First-principles data

HSE06 run on IrPd (I41/amd) finished: elastic modulus C13 = 221.3 GPa, elastic modulus C33 = 438.0 GPa, elastic modulus C44 = 144.3 GPa, Poisson's ratio (Hill) = 0.313, isotropic aggregate VP = 5.121 km s⁻¹, polycrystalline shear wave velocity = 2.670 km s⁻¹
MACE-MPA-0 (machine-learned potential) run on InGa6P7 (indium gallium phosphide) (R3m, rhombohedral) finished: elastic modulus C44 = 35.39 GPa, Poisson's ratio (Hill) = 0.281, estimated Vickers hardness (empirical correlation) = 5.975 GPa, isotropic aggregate VP = 5.631 km s⁻¹, polycrystalline shear wave velocity = 3.108 km s⁻¹, Debye temperature (elastic) = 369.6 K